Simulation summary

HSE06 on r²SCAN geometries gives an O atom (bonded to 3 In and 1 Ga; 3.22 Å from the defect) at an O vacancy (charge +2; the missing O was bonded to 3 In and 1 Ga; nearest metals Ga at 2.1 Å, In at 2.2 Å, In at 2.6 Å, In at 2.6 Å and Ga at 3.3 Å) in amorphous indium gallium oxide with an atomic In:Ga ratio of 2:1 (remark: such values missed their lab check; a learned potential made the glass) a quadrupole coupling C_Q of ¹⁷O of 3.38 MHz.

LDA gives polar orthorhombic (Pca21) ZrO2 with B on 12.5% of the cation sites and compensating vacancies on 3.12% of the O sites (cell and ions relaxed to zero stress, single Zr28B4O62 SQS cell) (remark: not checked against measurements; the polar phase is strongly distorted) a calculated band gap (counting any defect levels) of 3.6 eV.